Compound; Space group; System; Theory; Remark; Result
BaYCuNiO5; P4mm; Fe substituting for Cu, 1 in 4; HSE06; doubtful: it includes the strain energy of another functional's geometry; substitution energy -8.56 eV
Ag2Cr2SiS6; No. 12; (010) slab, 5.1-Å-thick slab; HSE06; not the ground state; computed band gap 0.42 eV
wolframite-type magnesium molybdate; No. 13; (010) slab, 5.7-Å-thick slab; WC; doubtful: it includes the strain energy of another functional's geometry; surface energy 0.61 J/m²
Mg3Cd4ZnO8; No. 25; neutral Mg-site vacancy (site 2 of 2), 32-atom cell, μi = μi(pure element); MACE-MPA-0+D3(BJ) (machine-learned potential); -; formation energy 6.66 eV
AgAl7; R-3m; -; MACE-MPA-0 (machine-learned potential); -; lowest optical phonon at the zone centre (negative if imaginary) 44.68 cm⁻¹
NaLiO2; No. 194; (11-20) slab, 4.9-Å-thick slab; r²SCAN; -; ionization energy 3.75 eV
PdAuIn4; No. 123; -; PBEsol; without LO-TO splitting; highest zone-center phonon 168 cm⁻¹
Mg4IrRh3; No. 166; (10-10) slab, 3.8-Å-thick slab; r²SCAN; -; work function 3.16 eV